DFT results

TASK predicts that an N vacancy with added F near the interface of Si3N4 on the polar faces of Al0.25Ga0.75N (1.2 Å into the amorphous Si3N4 from interface 1, the metal face, (0001), of Al0.25Ga0.75N against Si3N4) (remark: one site in one model; a metastable level in HSE06; the same calculation in HSE06 missed its lab check) has a thermodynamic charge transition level ε(+2/+1) referenced to the Al₀.₂₅Ga₀.₇₅N valence band maximum of 2.59 eV and a thermodynamic charge transition level ε(+1/0) referenced to the Al₀.₂₅Ga₀.₇₅N valence band maximum of 1.80 eV.